Simulation summary

[r2SCAN] YCo3C in Pm-3m, No. 221: calculated density = 7.46 g/cm³, E_hull (compound itself excluded from the hull) = 188 meV per atom, cohesive energy per atom = 5.22 eV atom⁻¹, total density of states (TDOS) at EF = 0.40 per eV per atom